Calculated properties

compound, symmetry, case, method, remark, result
MgZnO2, Pmc2_1, "B dopant on a Mg site, atomically ordered alloy", DD-RSH-CAM, -, B–O nearest-neighbour bond length for charge +1 1.52 Å; B dopant offset from the lattice site at q = +1 0.03 Å
ceria (CeO2), Fm-3m, B on O's site, DFT (r2SCAN), this charge state isn't settled, B–O nearest-neighbour bond length for charge +2 1.36 Å; B dopant offset from the lattice site at q = +2 1.09 Å